{"compound": "solid Ni(thd)2(C7H18N2) (C7H18N2 has SMILES CN(C)CCCN(C)C)", "system": "molecular crystal, space group P21/c, 4 formula units per primitive cell, an ordered model of a disordered crystal", "method": "rev-vdW-DF2", "remark": "this method missed its lab check on differences between like compounds; this functional's sublimation energies depend on the pseudopotentials", "static sublimation energy (no vibrations) [kJ/mol]": 150.7, "sublimation enthalpy at 298 K (estimated as the static energy minus 2RT) [kJ/mol]": 145.8, "energy to separate the crystal into unrelaxed molecules [kJ/mol]": 156.7, "energy change of a free molecule on relaxing from its shape in the crystal [kJ/mol]": -6.0}
{"compound": "solid Co(phen)(acac)2", "system": "molecular crystal, space group Pbcn, 4 formula units per primitive cell", "method": "r2SCAN+rVV10//rev-vdW-DF2", "remark": "the same calculation in rev-vdW-DF2 missed its lab check on differences between like compounds", "static sublimation energy (no vibrations) [kJ/mol]": 192.1, "sublimation enthalpy at 298 K (estimated as the static energy minus 2RT) [kJ/mol]": 187.1}